DFT results

crystal & case & theory & remark & harmonic ν(O-H) [cm-1] & R_O-H [Å] & net Bader charge of H [e] \\
\hline
a-Sn-Zn-O (Sn:Zn = 2:1) containing an H_i defect & q = -1, H attached to an O that binds Sn at 2.02 Å and 2.11 Å, with the second-nearest O 1.44 Å from H & r2SCAN & a learned potential made the glass; this method's wavenumbers just missed their lab check & 2648 & 1.017 & 0.63 \\
a-In-Al-O (In:Al = 2:1) containing an H_i defect & +1 charge, hydroxyl H on an O linked to Al at 1.99 Å and In at 2.22, 2.35 Å, next O at 1.52 Å from H & r2SCAN & a learned potential made the glass; this method's wavenumbers just missed their lab check & 2703 & 1.015 & 0.61 \\